With HSE06-D3(BJ)//r²SCAN+rVV10, we obtain for the reaction O-H* + Si2Cl6 → O-SiCl3* + SiHCl3 on SiOCH, modeled as methylated amorphous SiO₂ with 2.8 Si-CH₃ and 1.4 OH per nm² (slab cell with a surface area of 1.45 nm²) (remark: r2SCAN+rVV10 missed its lab check on barriers; one patch of a glass that a learned potential made; the slab may have a lower form) an activation barrier relative to the adsorbed state of 1.58 eV and an apparent barrier (transition state vs. separated reactants) of 0.87 eV. Calculations on O_i in amorphous InGaZnO₄ with a low mass density of 5.24 g/cm³ (peroxide when q = 0, with d(O–In) = 2.14, 2.15 Å for one O, d(O–Zn) = 2.04 Å and d(O–In) = 2.28 Å for the other, εF at the CBM, O-rich limit (½O₂ reference)) with HSE06 (remark: a learned potential made the glass; not checked against measurements, and a related check on crystals missed; one site in one model; includes a lasting rearrangement of the glass) yield a formation energy in charge state -2 of -1.42 eV.